Calculated properties

β-Si3N4(0001) with 6.0 NH2/nm² and 6.0 NH/nm², band of the symmetric N-H stretch of weakly hydrogen-bonded NH2 bonded to Si (one mode per cell) at the reacting site before the step N-H* + B2H6 → N-B2H5* + H2, lateral cell size 1.5 nm²; rev-vdW-DF2 (remark: not checked against measurements); IR intensity per cell with the field normal to the surface 0.1 km/mol
alpha-cristobalite SiO2 (101) surface carrying 4.9 × 10¹⁴ single silanols/cm², band of the Si-O stretch of OH bonded to Si (mixed with the motion of the slab's own bonds; the highest in wavenumber of 3 such; one mode per cell) at the reacting site after the step O-H* + SiPh(OMe)3 → O-SiPh(OMe)2* + MeOH, lateral cell size 1.6 nm²; rev-vdW-DF2 (remark: not checked against measurements; the product may have lower forms); IR intensity per cell with the field normal to the surface 12 km/mol
otherwise hydrogen-terminated Si(111) surface, band of the rock of BH3 bonded to Si (2 modes per cell) at the reacting site after the step B2H6(g) → BH3* + BH3(g) (at two neighbouring top atoms (bare Si and bare Si)), lateral cell size 1.2 nm²; rev-vdW-DF2 (remark: not checked against measurements; the product may have lower forms); IR intensity per cell with the field normal to the surface 5.3 km/mol
bare monoclinic HfO2 (-111) slab, band of the symmetric Hf-F stretch of F bonded to two Hf (mixed with the Hf-F stretch of F bonded to Hf and Mo; one mode per cell) at the reacting site after the step MoF6 → MoF5* + F*, lateral cell size 1.3 nm²; PBEsol (remark: not checked against measurements; other bonds also changed, which the equation doesn't show; the product may have lower forms; less sure, as it couples to atoms that were held; rough, from few k-points); integrated IR absorption intensity per cell, summed over both in-plane polarisations 110 km/mol
amorphous InGaZnO4 with a surface OH density of 6.9 nm⁻², band of the rock of SiH3 bonded to O (mixed with the skeletal bend at SiH3 bonded to O; 2 modes per cell) at the reacting site after the step O-H* + SiH3(NiPr2) → O-SiH3* + HNiPr2, lateral cell size 1.2 nm²; r²SCAN+rVV10 (remark: not checked against measurements; one small patch, and a learned potential made the glass; the product may have lower forms); IR intensity per cell with the field normal to the surface 30 km/mol
OH-terminated monoclinic ZrO2(001) (7.5 bridging OH nm⁻²), band of the O-H stretch of OH bonded to two Zr (3 modes per cell) at the reacting site before the step O-H* + MoO2Cl2 → O-MoO2Cl* + HCl, lateral cell size 1.1 nm²; PBEsol (remark: not checked against measurements); IR intensity per cell with the field normal to the surface 30 km/mol
hydroxylated α-Al2O3(0001), with 15.3 bridging OH per nm², band of the antisymmetric deformation of CH3 bonded to Al (10 modes per cell) at the reacting site after the step O-SiMe3* + Al2Me6 → O-Al2Me5* + SiMe4 (earlier: SiMe3(NMe2) binds at O-H and loses NMe2 as HNMe2), 1.4 nm² cell; rev-vdW-DF2 (remark: not checked against measurements; the product may have lower forms); IR intensity per cell with the field normal to the surface 6.9 km/mol
Ru(0001), with a quarter layer of O in hcp hollows (2×2), band of the C-H stretch of CH2 bonded to C and two Ru (the higher in wavenumber of 2 such; one mode per cell) at the reacting site after the step ZnEt2 → ZnEt* + Et*, lateral cell size 1.0 nm²; r²SCAN+rVV10 (remark: not checked against measurements; the product may have lower forms); IR intensity per cell with the field normal to the surface 1.0 km/mol